{"compound": "clean C54-TiSi2(001) slab", "system": "surface Ti atom (bonded to 8 Si, and to O of the adsorbate; level with the adsorbate-free surface's top heavy atom; one of 2 alike) beside intact adsorbed HCOOH, surface concentration Γ = 0.64 nm⁻²", "method": "r2SCAN+rVV10", "remark": "the thin slab distorts; the surface is metastable, as it has a lower form", "smallest bond length d(Ti–Si) [Å]": 2.55, "longest Ti-Si bond distance [Å]": 2.92, "Ti(surface)-O(adsorbate) bond distance [Å]": 2.29}